DFT results

According to GW (G₀W₀@HSE06), Cd$_{3}$Y$_{2}$O$_{6}$ [R3m] (keeping the Mg$_{3}$Y$_{2}$O$_{6}$ lattice) has a calculated min. direct gap of 2.416 eV.
At the SCAN level, MgSnSb$_{2}$O$_{8}$ [C2/m] shows a calculated min. direct gap of 1.423 eV.
At the PBEsol level, CsIBr$_{6}$ [P-1] (P1 starting geometry) shows a calculated min. direct gap of 1.728 eV.
According to GW (G₀W₀@r2SCAN), GeAs$_{2}$Te$_{4}$ [R-3m] (-1% [11-20] uniaxial strain) (remark: doubtful) has a calculated min. direct gap of 0.332 eV.
According to r2SCAN, Pb$_{3}$WO$_{6}$ [Fm-3m] (under an applied pressure of 1.5 GPa) has a calculated min. direct gap of 0.684 eV.
At the r2SCAN level, Ca$_{2}$Cu$_{2}$PAs [P-6m2] (remark: doubtful: the gap is so narrow that the bands may be crossed or inverted) shows a calculated min. direct gap of 0.980 eV.
At the PBEsol level, Pb$_{2}$ZnSnS$_{4}$ [R-3m] (keeping the Pb$_{2}$CdSnS$_{4}$ lattice) (remark: doubtful: the gap is so narrow that the bands may be crossed or inverted) shows a calculated min. direct gap of 0.101 eV.
According to PBEsol, tetragonal Ag2GeS4Zn [I-42m, no. 121] has a calculated min. direct gap of 0.471 eV. As measured, it has a band gap of 2.5 eV (tetragonal).